First-principles data

AlRu2Ta in P4/mmm, (110) face, slab thickness = 4.4 Å | PET-MAD-S 1.6 (machine-learned potential) | surface energy γ 2.64 J/m²
CuBaP in P6_3/mmc, (11-20) face, slab thickness = 8.5 Å | PET-OMAD-S (machine-learned potential) | surface energy γ 0.72 J/m²
Ni3Pd3FeMn in Pmmm | AM05 | average DOS within approximately ±0.4 eV of the Fermi level 0.793 states/eV per atom | spin polarization near the Fermi level -32.96 % | maximum spin magnetic moment on a single atom 3.713 μB
Al2InSc2N5 in R3m, zinc atom occupying an aluminum lattice site (ZnAl) (site 2 of 2), on 1 of 8 sublattice sites | AM05 | theoretical max. energy gap near E_F 1.128 eV | theoretical energy separation between the highest filled and lowest empty states 0.000 eV
TiNiSi2 in Pmn21, (100) surface, 3.8 Å film | DFT-PBEsol | electron work function 4.59 eV
Pt2Mo-type Ni2Mo, (110) face, slab thickness = 6.3 Å | DFT-PBEsol | average DOS within approximately ±0.2 eV of the Fermi level 0.870 states/eV per atom
2H-MoTe2 in P63/mmc, sheet, 3 layers | HSE06@PBE | VBM depth below vacuum 4.82 eV [measured: MoTe2 (P63/mmc): ionisation energy = 4.9 eV ((0001) face, photoemission)]
Zr4CN3 in C2/m, (010) face, slab thickness = 8.0 Å | DFT-PBE (remark: doubtful: it includes the strain energy of another functional's geometry) | surface energy γ 2.66 J/m²
LaTeF in P4/nmm, (100) face, slab thickness = 8.5 Å | DFT-PBEsol | conduction band minimum below the vacuum level 3.53 eV
L12 FeNi3, (111) face, slab thickness = 6.0 Å | DFT-PBEsol | surface energy γ 2.40 J/m²
Al2AsP in P3m1, (11-20) surface, 9.9 Å film | LAK (remark: doubtful: it includes the strain energy of another functional's geometry) | surface energy γ 0.88 J/m²
NbHfS4 in P2/m | rev-vdW-DF2 | lowest ω_opt(Γ) (< 0 if imaginary) 74.94 1/cm